First-principles data

Formula	Method	Remark	Result
fragmentation Ta(NH)F(a) → TaF(a) + NH(a) on (10-11)-oriented ε-TaN with nitrogen termination	r2SCAN+rVV10//rev-vdW-DF2	the same calculation in rev-vdW-DF2 missed its lab check; the saddle has no imaginary mode on a rigid slab	forward activation barrier from the adsorbed reactant 0.80 eV
surface reaction COOH_ads → COH_ads + O_ads on single-crystal Pt(111)	r2SCAN+rVV10//rev-vdW-DF2	the same calculation in rev-vdW-DF2 missed its lab check	forward activation barrier from the adsorbed reactant 2.23 eV
surface reaction CH3C(CH)C(CH2)CH2_ads → CH3C(C)C(CH2)CH2_ads + H_ads on single-crystal Ru(10-15)	optB88-vdW//rev-vdW-DF2	the same calculation in rev-vdW-DF2 missed its lab check	forward activation barrier from the adsorbed reactant 0.23 eV
surface reaction CN* → C* + N* over the Si-terminated (111) plane of CoSi2	optB88-vdW//rev-vdW-DF2	the same calculation in rev-vdW-DF2 missed its lab check; a much lower path may exist	forward activation barrier from the adsorbed reactant 2.33 eV
surface reaction CH3O_ads → HCHO_ads + H_ads on single-crystal Cu(111)	RPBE//rev-vdW-DF2	-	forward activation barrier from the adsorbed reactant 1.25 eV
decomposition of surface-bound SiClN(CH3)2 to N(CH3)2* and SiCl* on Ru/Si-terminated CsCl-type RuSi (110)	RPBE//rev-vdW-DF2	-	forward activation barrier from the adsorbed reactant 1.02 eV
MoO2(NH)Br* → MoO2Br* + NH* on the Mo/N-terminated β-Mo2N(001) surface	optB88-vdW//rev-vdW-DF2	the same calculation in rev-vdW-DF2 missed its lab check; the program warned about an electronic state	forward activation barrier from the adsorbed reactant 1.12 eV
breakup of surface-bound SiCl2F2 into surface-bound SiClF2 and Cl fragments on (021)-oriented, Si-terminated C49 TiSi2 (crystal axes chosen so that a < c < b)	r2SCAN+rVV10//rev-vdW-DF2	the same calculation in rev-vdW-DF2 missed its lab check; the saddle is mainly another motion than the bond's breaking	forward activation barrier from the adsorbed reactant 0.55 eV; energy of the activated complex relative to the reactant in the gas phase 0.24 eV
the reaction N2H4* → 2 NH2* on W(110)	r2SCAN+rVV10//rev-vdW-DF2	the same calculation in rev-vdW-DF2 missed its lab check	forward activation barrier from the adsorbed reactant 0.36 eV; energy of the activated complex relative to the reactant in the gas phase -1.68 eV
CH2CCH(ads) → CH2(ads) + CHC(ads) on RhSi(011) with Si termination, MnP structure type, axes b < a < c	optB88-vdW//rev-vdW-DF2	the same calculation in rev-vdW-DF2 missed its lab check	forward activation barrier from the adsorbed reactant 1.51 eV
the reaction Al(N(CH3)2)3Cl* → Al(N(CH3)2)3* + Cl* on Al-terminated Al3Ta(110)	optB88-vdW//rev-vdW-DF2	the same calculation in rev-vdW-DF2 missed its lab check	forward activation barrier from the adsorbed reactant 0.74 eV
reaction Ti(CH3CH(CH3)O)3(NH)* → Ti(CH3CH(CH3)O)2(NH)* + CH3CH(CH3)O* on N/Ti-terminated TiN(100)	RPBE//rev-vdW-DF2	-	forward activation barrier from the adsorbed reactant 1.28 eV
HI* + * → H* + I* on Si-terminated Mo3Si(110), with * a surface site	r2SCAN+rVV10//rev-vdW-DF2	the same calculation in rev-vdW-DF2 missed its lab check	forward activation barrier from the adsorbed reactant 0.12 eV; energy of the activated complex relative to the reactant in the gas phase -0.44 eV
elementary step CH3CH(CH3)NCCHN* → CH3C(CH3)NCCHN* + H* at the Al/Co-terminated (110) surface of CoAl	r2SCAN+rVV10//rev-vdW-DF2	the same calculation in rev-vdW-DF2 missed its lab check; the energy of spin polarization is rev-vdW-DF2's; the slab's lower magnetic state isn't used	forward activation barrier from the adsorbed reactant 0.88 eV
elementary step CH3CNCH3* → CH3CNCH2* + H* at the Al/Ir-terminated (110) surface of IrAl	optB88-vdW//rev-vdW-DF2	the same calculation in rev-vdW-DF2 missed its lab check; a stray imaginary mode, so a lower structure may lie near	forward activation barrier from the adsorbed reactant 1.14 eV
H atom transfer from adsorbed CH3CH(CH3)OH to the Al-terminated Al3Ti(110) surface, leaving CH3CH(CH3)O*	optB88-vdW//rev-vdW-DF2	the same calculation in rev-vdW-DF2 missed its lab check	forward activation barrier from the adsorbed reactant 0.59 eV; energy of the activated complex relative to the reactant in the gas phase -0.30 eV